Computed values

crystal & space group & case & theory & largest persistent d-electron local moment in the paramagnet [μ_B] & largest equal-time local magnetic moment of any d shell [μ_B] \\
\hline
HfTi3Mn2 & P4/mmm & (101) surface plane, 8.6 Å thick & PBEsol+DMFT & 2.964 & 3.288 \\